Simulation summary

| formula | symmetry | case | method | change in cell volume [%] |
|---|---|---|---|---|
| Pt₂Al₃ | #164 | pressure: 10 GPa | DFT (PBEsol) | -5.214 |
| wurtzite InN | P63mc | at 1.5 GPa | DFT (PBEsol) | -1.062 |
| WC-type MoC | - | pressure: 10 GPa | DFT (PBEsol) | -2.521 |
| CaMg2Sb2 | P-3m1 | at 2 GPa | DFT (PBEsol) | -4.226 |
| wurtzite BeO | #186 | pressure: 20 GPa | DFT (PBEsol) | -7.583 |
| rhombohedral Al₄C₃ | #166 | pressure: 15 GPa | DFT (PBEsol) | -7.503 |
| Ta₂Si | #140 | pressure: 12 GPa | DFT (PBEsol) | -4.672 |
| layered hexagonal MgMoN₂ | - | pressure: 16 GPa | DFT (PBEsol) | -5.276 |